Crystal & Case & Method & Remark & Result \\
\hline
breakdown of Si(CH3)2 already adsorbed on iridium (111) into SiCH3* and CH3* & - & RPBE//rev-vdW-DF2 & not checked against measurements & Δ$_{r}$E for separately adsorbed species -0.35 eV \\
elementary step SiF$_{2}$CH$_{3}$* + * → SiFCH$_{3}$* + F* on Mo(110) & - & optB88-vdW//rev-vdW-DF2 & not checked against measurements & Δ$_{r}$E for separately adsorbed species 0.26 eV \\
the reaction cyclo[CH(O)CHCHCHCHCH]* → cyclo[CCHCH(O)CHCHCH]* + H* on Ru(0001) & - & optB88-vdW//rev-vdW-DF2 & not checked against measurements & Δ$_{r}$E for separately adsorbed species 0.39 eV \\
the reaction AlH2(EtCp)* → AlH2* + (EtCp)* on Al/Ni-terminated NiAl(110) & - & optB88-vdW//rev-vdW-DF2 & this method puts whole depositions too far uphill & Δ$_{r}$E for separately adsorbed species 0.46 eV \\
the reaction Ni(iPr-dad)2* → Ni(CH3CH(CH2)NCHCHNCH(CH3)CH3)(iPr-dad)* + H* on Ni-terminated δ-Ni2Si(100) (axes b < a < c) & iPr-dad: 1,4-diisopropyl-1,4-diazabutadiene & rev-vdW-DF2 & this method puts whole depositions too far uphill & Δ$_{r}$E for separately adsorbed species -0.94 eV \\
elementary step *SiHI$_{2}$ → *SiI$_{2}$ + *H on the Ni/Si-terminated (010) facet of NiSi in the cell setting with b < a < c & - & optB88-vdW//rev-vdW-DF2 & not checked against measurements; a bond is so stretched that an adsorbate may be little more than its pieces & Δ$_{r}$E for separately adsorbed species -0.76 eV \\
bare Cu(111) surface & reaction [C6H6N]* + HfCp2Cl2 → Cl* + [C6H6N]Hf(C5H5)2Cl (HfCp2Cl2 = dichlorobis(cyclopentadienyl)hafnium) at a full inhibitor layer of aniline (bound by aniline → C6H6N* + ½ H2; 5.4 per nm²), less one molecule per cell,, 1.48 nm² periodic slab model & r²SCAN+rVV10 & not checked against measurements; a surface atom is drawn up, over an unknown barrier & energy change of reaction from isolated reactants to adsorbed products 1.13 eV; overall reaction energy, separated reactants to separated products 2.30 eV \\
methylated amorphous SiO2 (a model of SiOCH), with 2.8 Si-CH3 and 1.4 OH per nm² & reaction CoCp(CO)2 → Co(C5H5)(CO)* + CO (CoCp(CO)2 = dicarbonyl(cyclopentadienyl)cobalt) at a full inhibitor layer of bis(dimethylamino)dimethylsilane (bound by SiMe2(NMe2)2 + H* → SiC4H12N* + C2H7N; 0.7 per nm²), 1.45 nm² cell & HSE06-D3(BJ)//r²SCAN+rVV10 & not checked against measurements; one patch of a glass that a learned potential made; the slab may have a lower form & energy change of reaction from isolated reactants to adsorbed products 1.45 eV; overall reaction energy, separated reactants to separated products 1.59 eV \\
elementary step CH$_{3}$CH(CH$_{3}$)NH$_{2}$* + * → CH$_{3}$C(CH$_{3}$)NH$_{2}$* + H* on Rh(111) & - & rev-vdW-DF2 & not checked against measurements & Δ$_{r}$E for separately adsorbed species -0.11 eV \\
W(c-CCHCHCHCH)* → W* + c-CCHCHCHCH* on W(110) & - & r²SCAN+rVV10//rev-vdW-DF2 & this method puts whole depositions too far uphill & Δ$_{r}$E for separately adsorbed species -0.05 eV \\
Si$_{2}$H$_{6}$(ad) + F(ad) → SiH$_{3}$SiH$_{2}$(ad) + HF(ad) on TiSi$_{2}$(021) (C49 phase, Si termination, a < c < b) & - & optB88-vdW//rev-vdW-DF2 & not checked against measurements & Δ$_{r}$E for separately adsorbed species 0.50 eV \\
Si(111) capped by a monolayer of H, one on each topmost Si & etch step (*Si)3SiH + H2O2(g) → (*Si)3Si(OH) + H2O(g) (H2O2 replacing H), in-plane supercell area: 1.15 nm2 & ωB97M-V//r²SCAN+rVV10 & not checked against measurements & overall reaction energy, separated reactants to separated products -4.27 eV \\
the reaction SiFCH3* → CH3* + SiF* on Si-terminated tetragonal MoSi2(112) & - & optB88-vdW//rev-vdW-DF2 & not checked against measurements; the surface itself rearranges & Δ$_{r}$E for separately adsorbed species 0.01 eV \\
fragmentation of adsorbed SiHCH$_{3}$ into CH$_{3}$ and SiH adspecies on Si-terminated TaSi$_{2}$(10-12) & - & r²SCAN+rVV10//rev-vdW-DF2 & not checked against measurements; the surface itself rearranges & Δ$_{r}$E for separately adsorbed species -0.01 eV \\
native oxide of molybdenum, modeled as amorphous MoO$_{3}$ with 4.1 OH per nm² & reaction [C6H6N]* + HfCl4 → Cl* + [C6H6N]HfCl3 at a full inhibitor layer of aniline (bound by aniline + OH* → C6H6N* + H2O; 2.7 per nm²), 1.46 nm² periodic slab model & HSE06-D3(BJ)//r²SCAN+rVV10 & not checked against measurements; one patch of a glass that a learned potential made & overall reaction energy, separated reactants to separated products 0.47 eV \\
elementary step CNH$_{2}$* + * → CNH* + H* on Mo$_{3}$Si(110) with Si termination & - & optB88-vdW//rev-vdW-DF2 & not checked against measurements & Δ$_{r}$E for separately adsorbed species 0.47 eV \\
surface reaction Mo(NH)(OH)Cl$_{2}$(ads) → Mo(OH)Cl$_{2}$(ads) + NH(ads) on Mo/N-terminated β-Mo$_{2}$N(001) & - & optB88-vdW//rev-vdW-DF2 & this method puts whole depositions too far uphill; the program warned about an electronic state & Δ$_{r}$E for separately adsorbed species 0.39 eV \\
the reaction HfN* → Hf* + N* on Hf/N-terminated HfN(100) & - & r²SCAN+rVV10//rev-vdW-DF2 & this method puts whole depositions too far uphill; the program warned about an electronic state & Δ$_{r}$E for separately adsorbed species 2.91 eV \\
H–Si bond cleavage in adsorbed SiH, leaving H* and Si*, on tetragonal WSi$_{2}$(112) with Si termination & - & RPBE//rev-vdW-DF2 & not checked against measurements & Δ$_{r}$E for separately adsorbed species -0.48 eV \\